DFT results

We ran DFT-PBE on Sn3SiO8 in R-3 (+3% biaxial strain in the (10-10) plane, other dimensions held) and found that its mean in-plane stress (negative in compression) is 12.55 GPa.